Calculated properties

Within DFT (PBEsol), a two-dimensional structure of Nb2Se2STe is found to have a unit-cell parameter a of 3.427 angstrom, a b-axis lattice constant of 5.984 angstrom, a mean nearest-neighbour (NN) spacing of 2.542 angstrom, a thickness t measured between outermost atomic centres of 3.479 angstrom, a minimum first-shell coordination distance d_min of Nb of 2.428 angstrom and a largest Nb–ligand distance in the first coordination shell of 2.801 angstrom.

KCo2Se2 (space group I4/mmm, no. 139) (at p = 1.5 GPa) was studied in r2SCAN meta-GGA, where its net magnetic moment μ equals 0.85 μ_B/atom.

Nb2MoWFe8 (space group P3m1, no. 156) (constrained to the Hf2MoWFe8 lattice) was studied in DFT (PBEsol) (remark: doubtful), where its mean nearest-neighbour (NN) spacing equals 2.458 angstrom and its Nb-site bond length averaged over the 16 nearest neighbours equals 2.799 angstrom.

cubic strontium hafnate (space group Pm-3m, no. 221) (uniaxial strain ε = +1.6% along [110]) was studied in SevenNet-0 (machine-learned potential), where its volume per atom equals 14.3 Å³ per atom.

CoAg3Cu2Sn6 (space group P-3m1) (+3% uniaxial strain along [11-20]) was studied in DFT (PBEsol), where its volume per atom equals 20.0 Å³ per atom.

Within DFT (PBEsol), HfSi2O6 (space group C2, no. 5) is found to have a theoretical direct band gap of 5.228 eV.

yttrium chromate(V) (YCrO4) (space group I4_1/a, no. 88) (+2% equibiaxial strain in (001)) was studied in DFT (PBE), where its density of states within about 0.4 eV of the Fermi energy equals 0.340 states/eV per atom, its spin polarization P close to the Fermi level equals 97.12 %, its largest on-site spin moment equals 0.768 Bohr magnetons, its strain-induced change in total energy equals 7.270 meV/atom and its average in-plane normal stress (+ tensile, − compressive) equals 4.875 GPa.

Li3Cu5O4 (space group C2, no. 5) was studied in MACE-MPA-0 (machine-learned potential), where its B0 equals 81 GPa.

CoNi3Si8 (space group C2/m, no. 12) was studied in revPBE, where its density of states within about 0.4 eV of the Fermi energy equals 0.208 states/eV per atom.

molybdenum monocarbide (MoC) (space group F-43m, no. 216) was studied in r2SCAN meta-GGA, where its density of states within about 0.2 eV of the Fermi energy equals 0.598 states/eV per atom and its mean magnitude of the group velocity on the Fermi surface equals 3.969 10⁵ m/s.

Within DFT (PBEsol), Cs2PNO6 (space group Pm) (-2% biaxial strain in the (100) plane) (remark: doubtful) is found to have a harmonic mean of the directional hole effective masses of 9.301 m₀.

In the lab, HgSe (F-43m) shows a band gap of 0.0 eV (zero-gap material). cinnabar-type mercury selenide was studied in DFT-LDA, where its theoretical direct band gap equals 0.623 eV.

Within DFT (PBEsol), hafnium titanate (HfTiO4) (space group R-3m, no. 166) (constrained to the HfZrO4 lattice) is found to have a mean nearest-neighbour (NN) spacing of 2.158 angstrom and a Ti-site bond length averaged over the 8 nearest neighbours of 2.161 angstrom.

Within PET-OMAD-S (machine-learned potential), Sc2InN3 (space group P-3m1, no. 164) (under biaxial strain of +2% in the (10-10) plane, other dimensions fixed) is found to have a strain-induced change in total energy of 12.67 meV/atom and an average in-plane normal stress (+ tensile, − compressive) of 8.363 GPa.

Li4AgCl5 (space group R-3m, no. 166) was studied in DFT (PBE), where its electron effective mass equals 0.72 m₀.

CoNiSi4 (space group P4/mmm, no. 123) (at p = 3 GPa) was studied in DFT-LDA, where its density of states within about 0.2 eV of the Fermi energy equals 0.176 states/eV per atom.